DFT results

compound	space group	system	theory	remark	result
KNiP3O9	R3, No. 146	at a temperature of 600 K	r²SCAN+U	-	lattice thermal conductivity (κl) along [100] 1.4 W m-1 K-1; lattice thermal conductivity along the b axis 1.4 W m-1 K-1; κL,c 2.6 W m-1 K-1
Cr2O(PO4)	C2/c, No. 15	at a temperature of 600 K	r²SCAN+U	-	lattice component of thermal conductivity (κl) 3.1 W m-1 K-1; κ_lat without phonon-isotope scattering 3.1 W m-1 K-1; phonon thermal conductivity κph in grains of size 100 nm 2.8 W m-1 K-1; lattice thermal diffusivity 0.96 mm²/s; ρc_v 3.25 MJ/(m³ K); mode-heat-capacity-weighted average anharmonic linewidth as a percentage of frequency 4.2
calcium peroxide (CaO2)	Immm, No. 71	at a temperature of 300 K	r²SCAN	-	lattice component of thermal conductivity (κl) 12 W m-1 K-1; κ_lat without phonon-isotope scattering 12 W m-1 K-1; phonon thermal conductivity κph in grains of size 100 nm 8.6 W m-1 K-1; lattice thermal diffusivity 4.5 mm²/s; ρc_v 2.63 MJ/(m³ K); mode-heat-capacity-weighted average anharmonic linewidth as a percentage of frequency 2.4
Sr6TeSe3S2	C2/m, No. 12	at a temperature of 600 K	r²SCAN+rVV10	-	lattice thermal conductivity (κl) along [100] 2.3 W m-1 K-1; lattice thermal conductivity along the b axis 2.7 W m-1 K-1; κL,c 2.3 W m-1 K-1
Sr6YFe(BO3)6	R-3	at 300 K	r²SCAN+U	-	lattice thermal conductivity (κl) along [100] 1.8 W m-1 K-1; lattice thermal conductivity along the b axis 1.8 W m-1 K-1; κL,c 2.1 W m-1 K-1
gadolinium vanadate (GdVO4)	P4/nbm, No. 125	at a temperature of 600 K	r²SCAN	-	lattice component of thermal conductivity (κl) 3.5 W m-1 K-1; κ_lat without phonon-isotope scattering 3.6 W m-1 K-1; phonon thermal conductivity κph in grains of size 100 nm 3.0 W m-1 K-1; lattice thermal diffusivity 1.1 mm²/s; ρc_v 3.14 MJ/(m³ K); mode-heat-capacity-weighted average anharmonic linewidth as a percentage of frequency 4.7
AgInZrS4	Imma, No. 74	at a temperature of 300 K	r²SCAN	-	lattice component of thermal conductivity (κl) 1.3 W m-1 K-1; κ_lat without phonon-isotope scattering 1.3 W m-1 K-1; phonon thermal conductivity κph in grains of size 100 nm 1.0 W m-1 K-1; lattice thermal diffusivity 0.77 mm²/s; ρc_v 1.69 MJ/(m³ K); mode-heat-capacity-weighted average anharmonic linewidth as a percentage of frequency 6.2
BiAlRuO6	P42nm, No. 102	at a temperature of 600 K	r²SCAN	-	lattice component of thermal conductivity (κl) 5.5 W m-1 K-1; κ_lat without phonon-isotope scattering 5.5 W m-1 K-1; phonon thermal conductivity κph in grains of size 100 nm 3.8 W m-1 K-1; lattice thermal diffusivity 1.6 mm²/s; ρc_v 3.42 MJ/(m³ K); mode-heat-capacity-weighted average anharmonic linewidth as a percentage of frequency 2.8
copper bismuth oxide (Bi2CuO4)	P4/ncc, No. 130	at a temperature of 600 K	r²SCAN	-	lattice thermal conductivity (κl) along [100] 2.4 W m-1 K-1; lattice thermal conductivity along the b axis 2.4 W m-1 K-1; κL,c 2.8 W m-1 K-1
ScMo2O7F	P2/c, No. 13	at a temperature of 300 K	r²SCAN	-	lattice component of thermal conductivity (κl) 5.1 W m-1 K-1; κ_lat without phonon-isotope scattering 5.2 W m-1 K-1; phonon thermal conductivity κph in grains of size 100 nm 4.0 W m-1 K-1; lattice thermal diffusivity 2.2 mm²/s; ρc_v 2.34 MJ/(m³ K); mode-heat-capacity-weighted average anharmonic linewidth as a percentage of frequency 2.1
MgNi4O8	R-3m, No. 166	at a temperature of 300 K	r²SCAN+U	-	lattice component of thermal conductivity (κl) 33 W m-1 K-1; κ_lat without phonon-isotope scattering 34 W m-1 K-1; phonon thermal conductivity κph in grains of size 100 nm 17 W m-1 K-1; lattice thermal diffusivity 12 mm²/s; ρc_v 2.74 MJ/(m³ K); mode-heat-capacity-weighted average anharmonic linewidth as a percentage of frequency 0.64
InNbO4	C2/m	at 300 K	r²SCAN	-	lattice thermal conductivity (κl) along [100] 5.6 W m-1 K-1; lattice thermal conductivity along the b axis 9.1 W m-1 K-1; κL,c 4.8 W m-1 K-1
cobalt chromate (CoCrO4)	Cmcm, No. 63	at a temperature of 600 K	r²SCAN+U	-	lattice component of thermal conductivity (κl) 4.1 W m-1 K-1; κ_lat without phonon-isotope scattering 4.1 W m-1 K-1; phonon thermal conductivity κph in grains of size 100 nm 3.3 W m-1 K-1; lattice thermal diffusivity 1.3 mm²/s; ρc_v 3.14 MJ/(m³ K); mode-heat-capacity-weighted average anharmonic linewidth as a percentage of frequency 3.9
GaCrMoO6	P42nm, No. 102	at a temperature of 600 K	r²SCAN+U	-	lattice component of thermal conductivity (κl) 4.4 W m-1 K-1; κ_lat without phonon-isotope scattering 4.5 W m-1 K-1; phonon thermal conductivity κph in grains of size 100 nm 3.7 W m-1 K-1; lattice thermal diffusivity 1.2 mm²/s; ρc_v 3.67 MJ/(m³ K); mode-heat-capacity-weighted average anharmonic linewidth as a percentage of frequency 5.3
Pb2As3O6Br	P21/m, No. 11	at a temperature of 300 K	r²SCAN	-	lattice thermal conductivity (κl) along [100] 0.57 W m-1 K-1; lattice thermal conductivity along the b axis 1.4 W m-1 K-1; κL,c 0.35 W m-1 K-1
BiAlRhO6	P-31c	at 600 K	r²SCAN	-	lattice thermal conductivity (κl) along [100] 5.6 W m-1 K-1; lattice thermal conductivity along the b axis 5.6 W m-1 K-1; κL,c 5.1 W m-1 K-1
KLa2NbO6	C2/m, No. 12	at a temperature of 600 K	r²SCAN	-	lattice component of thermal conductivity (κl) 2.2 W m-1 K-1; κ_lat without phonon-isotope scattering 2.2 W m-1 K-1; phonon thermal conductivity κph in grains of size 100 nm 1.9 W m-1 K-1; lattice thermal diffusivity 0.89 mm²/s; ρc_v 2.48 MJ/(m³ K); mode-heat-capacity-weighted average anharmonic linewidth as a percentage of frequency 5.3
CaNi2O4	P2/c, No. 13	at a temperature of 300 K	r²SCAN+U	-	lattice component of thermal conductivity (κl) 7.7 W m-1 K-1; κ_lat without phonon-isotope scattering 7.8 W m-1 K-1; phonon thermal conductivity κph in grains of size 100 nm 5.3 W m-1 K-1; lattice thermal diffusivity 2.7 mm²/s; ρc_v 2.81 MJ/(m³ K); mode-heat-capacity-weighted average anharmonic linewidth as a percentage of frequency 2.0
NASICON-type CsHf2(PO4)3	-	at a temperature of 300 K	r²SCAN	-	lattice component of thermal conductivity (κl) 2.1 W m-1 K-1; κ_lat without phonon-isotope scattering 2.1 W m-1 K-1; phonon thermal conductivity κph in grains of size 100 nm 1.6 W m-1 K-1; lattice thermal diffusivity 1.1 mm²/s; ρc_v 1.89 MJ/(m³ K); mode-heat-capacity-weighted average anharmonic linewidth as a percentage of frequency 2.3
otavite (CdCO3)	R-3c	at 300 K	r²SCAN	-	lattice component of thermal conductivity (κl) 4.3 W m-1 K-1; κ_lat without phonon-isotope scattering 4.4 W m-1 K-1; phonon thermal conductivity κph in grains of size 100 nm 3.4 W m-1 K-1; lattice thermal diffusivity 1.9 mm²/s; ρc_v 2.32 MJ/(m³ K); mode-heat-capacity-weighted average anharmonic linewidth as a percentage of frequency 2.5
Rb3Sc3ThTe8	R-3m, No. 166	at a temperature of 300 K	r²SCAN+rVV10	-	lattice thermal conductivity (κl) along [100] 1.7 W m-1 K-1; lattice thermal conductivity along the b axis 1.7 W m-1 K-1; κL,c 1.0 W m-1 K-1
BaCr(AsO4)2	C2/m	at 300 K	r²SCAN+U	-	lattice component of thermal conductivity (κl) 2.6 W m-1 K-1; κ_lat without phonon-isotope scattering 2.6 W m-1 K-1; phonon thermal conductivity κph in grains of size 100 nm 2.2 W m-1 K-1; lattice thermal diffusivity 1.2 mm²/s; ρc_v 2.14 MJ/(m³ K); mode-heat-capacity-weighted average anharmonic linewidth as a percentage of frequency 3.2
CsYCdTe3	Cmcm, No. 63	at a temperature of 300 K	r²SCAN+rVV10	-	lattice component of thermal conductivity (κl) 1.1 W m-1 K-1; κ_lat without phonon-isotope scattering 1.1 W m-1 K-1; phonon thermal conductivity κph in grains of size 100 nm 0.89 W m-1 K-1; lattice thermal diffusivity 1.0 mm²/s; ρc_v 1.10 MJ/(m³ K); mode-heat-capacity-weighted average anharmonic linewidth as a percentage of frequency 2.2
L12 MnPt3	Pm-3m	at 600 K	r²SCAN	metallic, and in good metals electrons carry most of the heat; by PBEsol, their part is 95 W/(m K) at 300 K; the lattice part leaves out scattering by electrons, so may be too high	lattice component of thermal conductivity (κl) 3.3 W m-1 K-1; κ_lat without phonon-isotope scattering 3.3 W m-1 K-1; phonon thermal conductivity κph in grains of size 100 nm 2.6 W m-1 K-1; lattice thermal diffusivity 1.2 mm²/s; ρc_v 2.74 MJ/(m³ K); mode-heat-capacity-weighted average anharmonic linewidth as a percentage of frequency 3.2